First-principles data

compound  space group  system  method  result
Al2 In1 La9  P4/mmm  substitutional Y on the La site (Y_{La}) (site 3 of 4), sublattice concentration 1/18  AM05  energy of substitution 0.07 eV
Al5 Co1 Ni2 Ru2(110) surface  P4mm  4.2-Å-thick slab  PBEsol  E_surf 2.34 J/m^2